Computed values

At the r²SCAN on r²SCAN+rVV10 geometries level, a C atom (bonded to 3 H and Al; one of 2 alike) of intact adsorbed AlMe2(OiPr) on α-cristobalite SiO2(101) with 2.4 OSiMe3 and 2.4 OH per nm² (coverage 0.61 per nm²) (remark: one of several forms of this termination) shows a Bader charge of C (ground state) of -0.62 e, a Bader charge of C (with the core hole, counting its charge) of -1.37 e, an adsorbate's gain of Bader electrons with the core hole (which overstates the charge transfer) of 0.11 and a range of the initial-state C 1s shifts over the like atoms (highest less lowest) of 0.33 eV. According to HSE06 on r²SCAN geometries, a Zn atom (neighbours O at 1.90, 1.94, 2.03 and 2.04 Å; nearest metal In at 2.87 Å; 4.36 Å from the defect) at an O vacancy holding two H (charge +1; as two H on metals; the missing O was bonded to 2 In and 1 Ga; nearest metals Ga at 1.7 Å, In at 2.0 Å, In at 2.4 Å, Ga at 3.3 Å and Zn at 3.9 Å) in amorphous InGaZnO4 of low density (4.75 g/cm³) (remark: a learned potential made the glass; the structure isn't a minimum in HSE06; this form is never the stable one in HSE06) has a net s spin on the atom (in its PAW sphere) of 0.002 electrons, a net p spin on the atom (in its PAW sphere) of 0.004 electrons and a net d spin on the atom (in its PAW sphere) of 0.001 electrons. According to PBEsol on HSE06 geometries, interstitial B in monoclinic HfO2 (space group P21/c) (charge 0, spin 1/2, about C1 symmetry, nucleus: Hf with 7 O at 2.06 to 2.36 Å and 1 B at 2.39 Å, 2.39 Å from the atom with the most spin) (remark: this charge is never the stable one) has a net spin on the atom (in its Voronoi cell) of -0.007 electrons. According to transition-state theory on r²SCAN+rVV10, the reaction SiH(NMe2)3 → Si(NMe2)3* + H* (SiH(NMe2)3 = tris(dimethylamino)silane) at a full inhibitor layer of (dimethylamino)trimethylsilane (bound by SiMe3(NMe2) → SiC5H14N* + ½ H2; 1.9 per nm²) on bare Ru(0001) surface (1.57 nm² cell, gas at 10 Pa) (remark: not checked against measurements; from a constrained structure, not a true saddle; the inhibitors move aside, over an unknown barrier; the top may be a constrained point on the way into the layer; with estimated vibrations) has a log10 of the net rate per site in s⁻¹, ignoring competing reactions (150 °C) of -6.3, a log10 of the net rate per site in s⁻¹, ignoring competing reactions (250 °C) of -5.6 and a log10 of the net rate per site in s⁻¹, ignoring competing reactions (350 °C) of -5.0.